First-principles data

formula & symmetry & functional & hole effective mass (harmonic mean over directions) [m_0] \\
\hline
hexagonal Zn$_3$PbTe$_4$ & P6$_3$mc & r2SCAN & 0.577 \\